First-principles data

intermetallic Li2MgBi (P4/mmm)
functional: PET-OMat-S (machine-learned potential)
remark: doubtful: the cell and its end members may not have kept one structure
mixing enthalpy with respect to P4/mmm LiBi and P4/mmm LiMg: -122.0 meV atom⁻¹

intermetallic Li4Mg3Bi (Im-3m)
functional: RPBE
remark: doubtful: the cell and its end members may not have kept one structure
mixing enthalpy with respect to P4/mmm LiBi and P4/mmm LiMg: -52.87 meV atom⁻¹